{"formula": "InP", "sg": "F-43m", "case": "lattice P atom given an initial recoil energy, 144-atom simulation box at 0 K, individual trajectory at recoil energy 17.2 eV, 4 bonded In neighbours, impulse along [-0.08 -1 -0.75] at 33° to the direction towards one of them, P atom 4.1 Å forward along the recoil axis and 0.7 Å off it", "xc": "r2SCAN molecular dynamics", "number of vacant In sites left": 0.00, "number of vacant P sites left": 1, "number of atoms left out of place (interstitial, shifted or on another element's site)": 3, "number of atoms that took a like atom's site": 0.00, "final distance of the struck atom from its site [Å]": 5.3}